Simulation summary

At the LDA level, the (11-20) InNi<sub>4</sub>Sb surface (P-6m2, No. 187) (4.2-Å-thick slab) shows a theoretical band gap of 0.0 eV.
According to PBE, sodium manganese(III) oxide (P2/c, No. 13) has a lattice constant a of 2.858 Å, a lattice constant b of 6.347 Å and a lattice constant c of 5.679 Å.